Calculated properties

Task: estimate the HSE06 result for the (100) surface of HfPt7 in I4/mmm (9.9 Å film) (remark: doubtful: it includes the strain energy of another functional's geometry).
Answer: surface energy 2.1 J/m2